DFT results

TlMg4In7S16 [P2/m] was studied in DFT (r2SCAN), where its net spin moment equals 0.00 μB/atom. Mg₂Pd₅Hg₅Te₂ [Cmcm] was studied in DFT (r2SCAN), where its net spin moment equals 0.00 μB/atom. Within r2SCAN+U, SrMnSeO₆ [P312] is found to have a net spin moment of 0.00 μB/atom. Within DFT (r2SCAN), RbHf7Nb2N10 [P-6m2] is found to have a net spin moment of 0.00 μB/atom. ordered HfZnGe₀.₅Si₀.₅ [I4mm] was studied in DFT (r2SCAN), where its net spin moment equals 0.00 μB/atom. WFeB₂ [Pmc2₁] was studied in DFT (r2SCAN) (remark: the magnetic order is undecided), where its net spin moment equals 0.51 μB/atom. Within DFT (r2SCAN), ScNb₅C₆ [C2/m] is found to have a net spin moment of 0.00 μB/atom. Within DFT (r2SCAN), RbSc₃Hf₂N₆ [P3̄m1] is found to have a net spin moment of 0.00 μB/atom.